Simulation summary

Crystal  Symmetry  System  Functional  Remark  Result  measured
LiNbO3-type MgTiO3  R3c  -  WC  doubtful: it includes the strain energy of another functional's geometry  ΔEf -3.12 eV atom⁻¹  MgTiO3 (R-3): formation enthalpy = -1571.1 kJ/mol, or -3.2567 eV/atom (298 K)
ordered Ga0.4Al0.6Bi  I-4m2  -  DFT (LDA)  without LO-TO splitting  top zone-centre optical mode 319 1/cm  -
PbSi4C  Imm2  -3.6% uniaxial strain along [010]  optB88-vdW  -  density of states within about 0.2 eV of the Fermi energy 0.278 states/eV per atom; total energy per atom referenced to zero strain 11.11 meV/atom; uniaxial normal stress (compression negative) -4.965 GPa  -
PbCdO2  Pnma  8 GPa  DFT-r2SCAN  -  mean atomic volume 14.9 Å³/atom  -
NiCo2Ga3  P4/mmm  -  DFT-HSE06  -  frequency of the lowest Γ-point optical mode (negative values denote imaginary frequencies) 110.0 1/cm  -
NaBaSF  P4/nmm  +3.6% uniaxial strain along [001]  DFT-PBEsol  without LO-TO splitting  top zone-centre optical mode 316 1/cm  -
ordered Hf0.75Zr0.25  P-6m2  -  DFT-r2SCAN  -  room-temperature resistivity 34.6 μΩ cm  -
ordered Hf1.5Ti0.5Pb  Fmm2  -  DFT-HSE06  -  frequency of the lowest Γ-point optical mode (negative values denote imaginary frequencies) -54.47 1/cm  -
YAlSbAsO8  I-4m2  -  AM05  -  directional harmonic mean hole mass ⟨1/mh*⟩⁻¹ 1.583 m0  -
Y2Co2CSi2  C2/m  at 1.5 GPa  DFT-r2SCAN  -  mean atomic volume 15.0 Å³/atom  -
BaMg2Cu2  I4/mmm  -  optB88-vdW  -  frequency of the lowest Γ-point optical mode (negative values denote imaginary frequencies) 97.63 1/cm  -
α-ZrSi  Pnma  -  PET-OMAD-S (machine-learned potential)  -  θD from the mean sound velocity 505.5 K  -
SrMgPdGe2  I-4m2  -  DFT-PBEsol  -  mean atomic volume 20.3 Å³/atom  -
ordered Na0.5Li0.5Se  P-6m2  -  TPSS  -  ΔEf -0.90 eV atom⁻¹  -
W4Mo2C3Si3  P3m1  -  DFT-PBEsol  -  mean atomic volume 12.3 Å³/atom  -
Cr2Pt3  I4/mmm  -  DFT-HSE06  doubtful: it relaxed to a cell whose proportions differ from the given one's by over 8%  magnetic moment 1.49 μB per atom  -
CrAu3  Pm-3m  at the lattice parameters of CrIr3  DFT-HSE06  -  calculated electronic band gap 0.00 eV  -
HfPb2GeO8  Cmm2  at the lattice parameters of HfSn2GeO8  DFT-PBEsol  doubtful  mean high-frequency relative permittivity 5.606; long-wavelength refractive index n∞ averaged over polarisation directions 2.368  -
KBaBiI6  P312  -  DFT-PBEsol  -  G_Hill 2.61 GPa; E_Hill 7.16 GPa; elastic tensor component C11 15.96 GPa; elastic tensor component C12 11.41 GPa; elastic tensor component C13 6.54 GPa  -
Cs2CoRhS4  Imm2  -  DFT-r2SCAN  -  highest Γ-point phonon frequency of the simulation cell 374.7 1/cm; largest on-site spin moment 2.113 Bohr magnetons  -
V2BC  Amm2  -  DFT-HSE06  -  S-wave velocity of the polycrystalline material 6.225 km s⁻¹; θD from the mean sound velocity 1008 K  -
TaMnCrS6  Cm  -  optB86b-vdW  -  density of states within about 0.4 eV of the Fermi energy 0.317 states/eV per atom; degree of spin polarisation around EF 23.89 %; largest on-site spin moment 2.942 Bohr magnetons  -
4H-zinc monosulfide  P6_3mc  -  evGW@r2SCAN  -  calculated electronic band gap 4.09 eV  band gap = 3.85 eV (4H)
Ta3NbRh4In2  Amm2  -  WC  -  density of states within about 0.2 eV of the Fermi energy 0.762 states/eV per atom  -